DFT results

We ran r2SCAN+rVV10 on the aluminum (110) [Fm$\bar{3}$m]/zinc germanium arsenide (110) [I$\bar{4}$2d] interface and found that its d$_{min}$ (film–substrate) is 2.52 angstrom and its interface dipole Δ is -0.537 eV. We ran r2SCAN+rVV10 on the platinum (100) [Fm$\bar{3}$m]/lanthanum copper oxyselenide (102) [P4/nmm] interface and found that its d$_{min}$ (film–substrate) is 2.05 angstrom and its interface dipole Δ is 1.99 eV. When the copper (100) [Fm$\bar{3}$m]/Zr$_{3}$GeO$_{8}$ (001) [I$\bar{4}$2m] interface is calculated with r2SCAN+rVV10, the d$_{min}$ (film–substrate) is 2.02 angstrom and the interface dipole Δ is 0.316 eV. When the holmium arsenide (100) [Fm$\bar{3}$m]/zinc diselenide (100) [Pa$\bar{3}$] interface is calculated with r2SCAN+rVV10, the d$_{min}$ (film–substrate) is 2.40 angstrom and the interface dipole Δ is -0.769 eV. When the copper (100) [Fm$\bar{3}$m]/La$_{4}$Ti$_{3}$O$_{12}$ (10$\bar{1}$4) [R$\bar{3}$] interface is calculated with r2SCAN+rVV10, the d$_{min}$ (film–substrate) is 2.00 angstrom and the interface dipole Δ is 1.55 eV. When the ZrIr$_{3}$ (100) [Pm$\bar{3}$m]/Sr$_{3}$Ti$_{2}$O$_{7}$ (001) [I4/mmm] interface is calculated with r2SCAN+rVV10, the d$_{min}$ (film–substrate) is 2.10 angstrom and the interface dipole Δ is 3.38 eV. When Fm-3m YSb(100) on Fm-3m KCl(100) is calculated with r2SCAN+rVV10, the d$_{min}$ (film–substrate) is 3.04 angstrom and the interface dipole Δ is 2.41 eV. When the chromium tetraboride (001) [Pnnm]/strontium orthovanadate (0001) [R$\bar{3}$m] interface is calculated with r2SCAN+rVV10, the d$_{min}$ (film–substrate) is 2.01 angstrom and the interface dipole Δ is 2.86 eV. When the rhodium (100) [Fm$\bar{3}$m]/lanthanum nitride (100) [Fm$\bar{3}$m] interface is calculated with r2SCAN+rVV10, the d$_{min}$ (film–substrate) is 2.14 angstrom and the interface dipole Δ is 2.50 eV. We ran r2SCAN+rVV10 on the cobalt (111) [Fm$\bar{3}$m]/barium hexafluorotitanate (11$\bar{2}$0) [R$\bar{3}$m] interface and found that its d$_{min}$ (film–substrate) is 2.26 angstrom and its interface dipole Δ is 0.626 eV. When the molybdenum (110) [Im$\bar{3}$m]/lanthanum borate (100) [Pnma] interface is calculated with r2SCAN+rVV10, the d$_{min}$ (film–substrate) is 2.15 angstrom and the interface dipole Δ is 1.83 eV. We ran r2SCAN+rVV10 on the Ti$_{3}$B$_{4}$ (001) [Immm]/aluminum phosphide (110) [F$\bar{4}$3m] interface and found that its d$_{min}$ (film–substrate) is 2.11 angstrom and its interface dipole Δ is -1.20 eV. We ran r2SCAN+rVV10 on Im-3m Fe(111) on P42/nmc HfO2(101), fit 2 and found that its d$_{min}$ (film–substrate) is 1.95 angstrom and its interface dipole Δ is 0.728 eV. We ran r2SCAN+rVV10 on the nickel tungstate (120) [P2/c]/silica (10$\bar{1}$0) [P3$_{2}$21] interface and found that its d$_{min}$ (film–substrate) is 1.65 angstrom and its interface dipole Δ is -1.96 eV. We ran r2SCAN+rVV10 on the AuSn$_{4}$ (001) [Ccce]/GST (0001) [P$\bar{3}$m1] interface and found that its d$_{min}$ (film–substrate) is 3.12 angstrom and its interface dipole Δ is 0.0487 eV. We ran r2SCAN+rVV10 on the MgAu (111) [Pm$\bar{3}$m]/bismuth telluride (0001) [R$\bar{3}$m] interface and found that its d$_{min}$ (film–substrate) is 2.96 angstrom and its interface dipole Δ is 0.0770 eV.